First-principles data

At the LDA level, BeZrB (P-6m2) shows a density of states within about 0.2 eV of the Fermi level of 0.391 states/eV per atom and a mean Fermi velocity of 5.629 10⁵ m/s.
According to PBE, the (11-20) GeSi2 surface (P3m1) (3.9 Å film with H-terminated surfaces) has an electron affinity of 2.90 eV.
According to HSE06@PBE, nitrogen incorporated on the oxygen sublattice (3-fold site) in polar orthorhombic zirconia (with 12.5% nitrogen) has a calculated gap between filled and empty levels of 2.251 eV, a net spin moment of the cell of 1 μB and a largest spin moment on one atom of 0.271 μB.
According to PBEsol, Na3In (I4/mmm) has an energy of formation of -0.05 eV per atom.
At the PBE level, a neutral oxygen interstitial in Ge2N2O (Cmc21) (pure-element reservoirs, 30-atom supercell) shows a defect formation energy of 1.01 eV.
At the LDA level, W (Im-3m) shows a density of states within about 0.4 eV of the Fermi level of 0.490 states/eV per atom.
At the PBEsol level, the (001) rock salt scandium nitride surface (thickness t = 4.5 Å) shows a surface energy of 1.33 J/m².
According to rev-vdW-DF2, a neutral iodine vacancy in BiSeI (bismuth selenoiodide) (Pnma) (pure-element reservoirs, 24-atom supercell) (remark: doubtful: it includes the strain energy of another functional's geometry) has a defect formation energy of 2.30 eV.